Task: estimate the r2SCAN+rVV10 result for the band of the Si-H stretch of SiH bonded to three Si (one mode per cell) at the reacting site after the step SiH2* → SiH* + H* (bridging neighbouring atoms of two dimers in one row (Si and Ge)) on otherwise clean Si(001)-2×1 (2.4 nm² cell) (remark: the product may have lower forms).
Answer: average interatomic distance in the bonds that stretch 1.492 Å and Cartesian interatomic force constant along the bond 16.1 eV/Å²

Task: estimate the rev-vdW-DF2 result for the band of the antisymmetric Al-O stretch of OH bonded to three Al (mixed with the skeletal bend at OH bonded to three Al; motion of the slab's own bonds; 7 modes per cell) on chlorinated α-Al2O3(0001), with 5.1 terminal Cl and 5.1 bridging OH per nm² (1.4 nm² cell).
Answer: average interatomic distance in the bonds that stretch 1.854 Å

Q: What does PBEsol give for the band of the Si-O stretch of O bonded to Ru and Si (mixed with the motion of the slab's own bonds; one mode per cell) at the reacting site after the step O-H* + RuCp2 → O-Ru(C5H5)* + CpH on α-cristobalite SiO2(101) with 4.9 single silanols per nm² (1.6 nm² cell) (remark: the product may have lower forms)?
A: The average interatomic distance in the bonds that stretch is 1.605 Å.

Task: estimate the r2SCAN+rVV10 result for the band of the Si-H stretch of SiH bonded to three C (5 modes per cell) at the reacting site before the step Si-H* + HfCl4 → Si-HfCl3* + HCl on 4H-SiC(0001) with each surface Si atom singly terminated by hydrogen (supercell cross-section 1.0 nm²).
Answer: average interatomic distance in the bonds that stretch 1.490 Å and Cartesian interatomic force constant along the bond 15.8 eV/Å²

Q: What does PBEsol give for the band of the Hf-O stretch of O bonded to two Hf (mixed with the skeletal bend at Hf bonded to two Cl and two O; one mode per cell) at the reacting site after the step O-H* + O-HfCl3* → (O)2HfCl2* + HCl (earlier: HfCl4 binds at O-H and loses Cl as HCl) on hydroxylated monoclinic HfO2(-111), with 2.3 terminal OH and 2.3 bridging OH per nm² (1.3 nm² cell) (remark: the product may have lower forms)?
A: The average interatomic distance in the bonds that stretch is 2.025 Å.

Q: What does r2SCAN+rVV10 give for the band of the Ta-O stretch of OH bonded to Ta (mixed with the bend of OH bonded to Ta; the lower in wavenumber of 2 such; one mode per cell) on amorphous Ta2O5 with 4.7 OH per nm² (1.3 nm² cell) (remark: one small patch, and a learned potential made the glass)?
A: The average interatomic distance in the bonds that stretch is 1.975 Å and the Cartesian interatomic force constant along the bond is 13.8 eV/Å².

Task: estimate the PBEsol result for the band of the antisymmetric N-H stretch of weakly hydrogen-bonded NH2 bonded to Al (6 modes per cell) on AlN(0001) with three NH2 and one NH3 per four surface Al atoms (one adsorbate on each) (supercell cross-section 1.0 nm²) (remark: the slab has an unscreened polarization field).
Answer: average interatomic distance in the bonds that stretch 1.024 Å

Q: What does r2SCAN+rVV10 give for the band of the antisymmetric Mo-O stretch of O bonded to In and Mo (2 modes per cell) at the reacting site after the step O-H* + MoO2Cl2 → O-MoO2Cl* + HCl on hydroxyl-terminated bixbyite In2O3(111) with 3.4 bridging OH groups per square nanometer (supercell cross-section 1.8 nm²) (remark: the product may have lower forms)?
A: The average interatomic distance in the bonds that stretch is 1.732 Å and the Cartesian interatomic force constant along the bond is 40.0 eV/Å².

Q: What does r2SCAN+rVV10 give for the band of the symmetric Hf-Cl stretch of Cl bonded to Hf (one mode per cell) at the reacting site after the step HfCl4 → HfCl3* + Cl* on adsorbate-free Al(111) (supercell cross-section 1.1 nm²) (remark: the product may have lower forms)?
A: The average interatomic distance in the bonds that stretch is 2.334 Å and the Cartesian interatomic force constant along the bond is 12.9 eV/Å².

Q: What does rev-vdW-DF2 give for the band of the N-H stretch of NH bonded to two Si (9 modes per cell) on β-Si3N4(0001) with 6.0 Si-H and 6.0 NH per nm² (1.5 nm² cell)?
A: The average interatomic distance in the bonds that stretch is 1.022 Å.

Task: estimate the PBEsol result for the band of the symmetric Ti-O stretch of O bonded to three Ti (mixed with the motion of the slab's own bonds; the 3rd highest in wavenumber of 3 such; 2 modes per cell) on TiN(111), with a full layer of O in the places of the next N (supercell cross-section 0.9 nm²) (remark: an idealized termination).
Answer: average interatomic distance in the bonds that stretch 1.959 Å

Task: estimate the r2SCAN+rVV10 result for the band of the Ge-H stretch of GeH bonded to three Ge (2 modes per cell) at the reacting site before the step GeH3* → GeH* + H2(g) (at two bonded surface atoms (Ge-GeH3 and Ge-H)) on otherwise hydrogen-terminated Ge(110) surface (supercell cross-section 1.4 nm²).
Answer: average interatomic distance in the bonds that stretch 1.544 Å and Cartesian interatomic force constant along the bond 14.7 eV/Å²

Task: estimate the rev-vdW-DF2 result for the band of the Cu-S stretch of S bonded to C and two Cu (mixed with the skeletal bend at S bonded to C and two Cu; skeletal bend at CH2 bonded to C and S; one mode per cell) at the reacting site after the step EtSH → SEt* + H* (EtSH dissociates at a bond to H) on adsorbate-free Cu(111) (supercell cross-section 0.9 nm²) (remark: the product may have lower forms).
Answer: average interatomic distance in the bonds that stretch 2.265 Å

Q: What does rev-vdW-DF2 give for the band of the O-H stretch of weakly hydrogen-bonded OH bonded to Sn (6 modes per cell) on hydroxylated rutile SnO2(110), with 4.7 terminal OH and 4.7 bridging OH per nm² (supercell cross-section 1.3 nm²)?
A: The average interatomic distance in the bonds that stretch is 0.980 Å.

Q: What does r2SCAN+rVV10 give for the band of the C-H stretch of CH3 bonded to three Ru (one mode per cell) at the reacting site before the step Me* + H* → CH4 (earlier: CH4 dissociates at a bond to H) on adsorbate-free Ru(0001) (supercell cross-section 1.0 nm²)?
A: The average interatomic distance in the bonds that stretch is 1.106 Å and the Cartesian interatomic force constant along the bond is 27.0 eV/Å².